{"formula": "Ru", "sg": "P63/mmc", "case": "F-F pair (F off-centre on a vacant Ru site), 96-site supercell, 2.22 Å apart, on lattice sites 2.65 Å apart, sharing no host neighbours, each F beside 2 Ru", "xc": "RPBE on rescaled r2SCAN geometries", "remark": "the same calculation in r2SCAN missed its lab check on indium's pairs in Cu and Ag; may include binding to the vacancy beside F", "binding energy Eb (positive values indicate an attractive interaction) [eV]": 1.464}
{"formula": "the second intermediate in the aqueous cleavage of the W-O bond of WO2(OH)-OWO2OH (a cluster model of WO3) by HF", "case": "3 further explicit waters, etchant at 1 mol/L, a path on which the metal first binds the new group; at this point: with the bond whole and a new group other than water on the metal", "xc": "B3LYP-D4/C-PCM", "distance between the central W and the leaving O [Å]": 2.288, "d(W–F) of the new bond [Å]": 1.934, "entering group–reaction centre–leaving group bond angle [°]": 78}
{"formula": "aqueous Si-O scission with HF as the etching species (SiF3-OSiH3 cluster for SiO2)", "case": "2 additional explicit water molecules, 1 M etchant, associative mechanism", "xc": "ωB97M-V/SMD//B3LYP-D4", "remark": "this method missed its lab check", "reactant-complex free energy at 25 °C, referenced to the free reactants [kJ/mol]": 23.0, "Gibbs free energy difference ΔG at 25 °C of transition state 1 (Si-F formation accompanied by H transfer) with respect to the sum of the isolated reactants [kJ/mol]": 29.2, "G(first intermediate, adduct) − G(separated reactants) at 25 °C [kJ/mol]": 11.5, "Gibbs energy change from the separated reactants to transition state 2 (formation of the Si–O bond accompanied by hydrogen transfer) at 25 °C [kJ/mol]": 42.5, "relative Gibbs energy of the adduct INT2 (25 °C, separated reactants as zero) [kJ/mol]": 4.2, "G(TS3, Si-O breaking) − ΣG(isolated reactants) at 25 °C [kJ/mol]": 32.6}
{"formula": "4H-SiC", "sg": "P63mc", "case": "Cl on C's site next to interstitial H, on the hexagonal site of C, net spin 0 μB at charge 0 and 1 μB at charge -1", "xc": "r2SCAN", "remark": "depends on the cell's size", "configuration coordinate displacement ΔQ for the 0/-1 transition [amu^½ Å]": 1.45, "peak atomic displacement for the 0/-1 charge-state pair [Å]": 0.25}
{"formula": "polar Pca2₁ HfO2 with cation-site fractions of 6.25% Sc and 6.25% P", "case": "fully relaxed (zero stress), one Hf28Sc2P2O64 SQS realization, single ferroelectric domain, Voigt axes 1 ∥ long lattice vector and 3 ∥ P counted from fluorite", "xc": "r2SCAN", "remark": "not checked against measurements", "elastic stiffness C44 [GPa]": 74, "elastic stiffness C55 [GPa]": 41, "elastic stiffness C66 [GPa]": 86}
{"formula": "Ge/MgO(100) (single adatom, bare surface)", "xc": "transition-state theory on rev-vdW-DF2 with r2SCAN+rVV10's prefactor", "remark": "the same calculation in r2SCAN+rVV10 missed its lab check on barriers; assumes that the spin changes freely along the path", "Γ_hop per path in the easiest direction at 25 °C [s⁻¹]": 78, "Γ_hop per path in the easiest direction at 100 °C [s⁻¹]": 8400, "Γ_hop per path in the easiest direction at 250 °C [s⁻¹]": 1.7e+06, "Γ_hop per path in the easiest direction at 400 °C [s⁻¹]": 3.3e+07}
{"formula": "gas-phase ligand exchange Nb(N(CH3)2)5 + Al(CH3)3 → Nb(N(CH3)2)4(CH3) + Al(N(CH3)2)(CH3)2", "xc": "ωB97X-D3(BJ)", "bond length r(Nb–N) (reactant 1, reacting bond) [Å]": 2.03, "Mayer bond index for the Nb-N bond that reacts in the first reactant": 0.93, "first reactant's Hirshfeld charge on niobium [e]": 0.85, "length of the reacting Al–C bond in the second reactant [Å]": 1.96, "Mayer bond order (MBO) of the reactive Al–C bond in the second reactant": 1.05, "Al Hirshfeld charge (reactant 2) [e]": 0.59}
{"formula": "reaction Ni(tmeda)Cl* + Al(CH3)3Cl* → Ni(tmeda)(CH3)Cl* + Al(CH3)2Cl* on Al/Ni-terminated NiAl(110)", "case": "tmeda: tetramethylethylenediamine", "xc": "harmonic transition-state theory on r2SCAN+rVV10//rev-vdW-DF2", "remark": "the same calculation in rev-vdW-DF2 missed its lab check on barriers; a bond is so stretched that an adsorbate may be little more than its pieces; only an estimate, as no saddle converged; further bonds break past the saddle", "log10 of the reverse rate constant in s⁻¹ at 300 °C, per site at unit coverages": 5.0}
{"formula": "gaseous Fe(chd)(CO)2", "case": "name: dicarbonyl(1,3-cyclohexadiene)iron", "xc": "B2GP-PLYP-D3(BJ)//ωB97X-D3(BJ)", "remark": "not checked against measurements; the double hybrid and the other functionals disagree; a ground state's spin is unsure; spin-contaminated; this method's vertical and adiabatic electronic energies are in an impossible order, so at least one is poor", "AEA [eV]": 0.86}
{"formula": "(2×2)-O_fcc/Ir(111) at θ_O = 0.25", "case": "surface Ir atom (bonded to 9 Ir, and to Si of the adsorbate; 1.2 Å below the adsorbate-free surface's top heavy atom) beside reacted SiH3(NEt2) (split into C4H11NSi (on Ir and O), OH (with O from the slab, with no bond to the surface) and H (on Ir)), adsorbed at an areal density of 0.98/nm²", "xc": "RPBE ΔSCF on r2SCAN+rVV10 geometries", "remark": "its lab check passed, but had no case like this; other products may be lower", "BE(Ir 4f7/2) relative to the Fermi edge with single-line experimental calibration [eV]": 60.58, "ΔBE(Ir 4f7/2) vs. the substrate peak [eV]": -0.23}
{"formula": "amorphous InGaZnO_x (In/Ga/Zn molar ratio 1/1/4)", "case": "O atom (bonded to 4 Zn; 2.74 Å from the defect) at an O vacancy with one H 2.9 Å away (charge -1; as H on metal; the missing O was bonded to 4 Zn; the metals nearest to the vacant site are Zn at 1.1 Å, Zn at 1.6 Å, Zn at 2.2 Å, Zn at 3.2 Å and Zn at 3.3 Å)", "xc": "r2SCAN", "remark": "not checked against measurements; a learned potential made the glass; metals trap two of the electrons, and in HSE06 such forms are almost never as stable as charge +1; includes a lasting rearrangement of the glass; without the cell's charged background, about 0.2 eV higher per unit of positive charge; with the core hole its sign may differ", "initial-state O 1s core-level binding energy shift relative to the O average in the defect-free film [eV]": -0.17, "initial-state chemical shift of the O 1s XPS binding energy from the same atom's defect-free value [eV]": 0.04}
{"formula": "amorphous InGaZnO_x (In/Ga/Zn molar ratio 5/1/6)", "case": "O atom (bonded to 1 In, 1 Ga and 1 Zn; to 2 In, 1 Ga and 1 Zn without the defect; 3.22 Å from the defect) at an O vacancy (charge +2; the missing O was bonded to 2 In and 2 Zn; nearest metals In at 2.2 Å, Zn at 2.5 Å, Zn at 2.5 Å, Zn at 2.9 Å and Zn at 3.2 Å)", "xc": "HSE06 on r2SCAN geometries", "remark": "such values missed their lab check; a learned potential made the glass; includes a lasting rearrangement of the glass", "¹⁷O QCC (C_Q) [MHz]": 5.70}
{"formula": "amorphous In-Ga-Zn oxide (In:Ga:Zn = 1:4:1)", "case": "O atom (bonded to 1 Ga and 2 Zn; 2.44 Å from the defect) at an O vacancy holding one H (charge -1; as H on metal; the missing O was bonded to 3 Ga and 1 Zn; nearest metals Ga at 1.5 Å, Ga at 1.8 Å, Zn at 2.2 Å, Ga at 2.4 Å and Zn at 3.4 Å)", "xc": "r2SCAN", "remark": "such values missed their lab check; a learned potential made the glass; it may ionize in a larger cell; metals trap two of the electrons, and in HSE06 such forms are almost never as stable as charge +1", "¹⁷O QCC (C_Q) [MHz]": 5.32, "quadrupolar asymmetry": 0.31}
{"formula": "Ge dangling bond (backed by two Si and one Ge) with added NH2 near the interface of SiO2 on relaxed Si0.5Ge0.5(001)", "case": "0.9 Å from interface 1 on the Si0.5Ge0.5 side", "xc": "HISS", "remark": "one site in one model; the site was built around H, so may be tight; a lower structure may be missing; the passivant also bonds to other atoms; its rebonding leaves an atom further out short of a bond; not checked against measurements", "binding energy of NH2 at the defect relative to a free NH2 radical (positive if bound), same charge +1 before and after [eV]": 3.56, "NH2 removal energy to a free NH2 radical with EF at the Si0.5Ge0.5 valence-band maximum [eV]": 3.25}
{"formula": "•Ga≡N3 defect near the interface of SiO2 on polar-face Al0.25Ga0.75N", "case": "0.6 Å into the Al0.25Ga0.75N from interface 1, the metal face, (0001), of Al0.25Ga0.75N against SiO2, total charge 0, reaction: among the atoms of Ga-H + H2O, a step that breaks Ga-H and O-H and forms Ga-O and H-H", "xc": "HISS + transition-state theory with a kT/h prefactor", "remark": "one path at one site in one model; a more direct path may be much lower; not checked against measurements", "log10 of the zero-point-energy-corrected forward reaction frequency in Hz (s⁻¹) at 125 °C": -2.6, "log10 of the zero-point-energy-corrected forward reaction frequency in Hz (s⁻¹) at 400 °C": 4.0}
{"formula": "O-decorated V_N near the interface between Si3N4 and the polar Al0.25Ga0.75N surfaces", "case": "interface 2 between Al0.25Ga0.75N (N face, (000-1)) and amorphous Si3N4, 1.4 Å into the Si3N4", "xc": "r2SCAN", "remark": "one site in one model; not checked against measurements", "energy released on binding a free O atom, with the defect in charge state +1 both before and after [eV]": 7.82, "energy released on binding a free O atom, with the defect in charge state 0 both before and after [eV]": 7.44, "energy released on binding a free O atom, with the defect in charge state -1 both before and after [eV]": 7.35, "oxygen binding energy referenced to the free atom (Fermi energy at the Al0.25Ga0.75N valence-band maximum, positive if favourable) [eV]": 7.82, "Eb vs. free O atom (EF = Ev + Eg/2 in Al0.25Ga0.75N, > 0 if bound) [eV]": 7.82, "Eb vs. free O atom (EF = Ec of Al0.25Ga0.75N, > 0 if bound) [eV]": 7.35}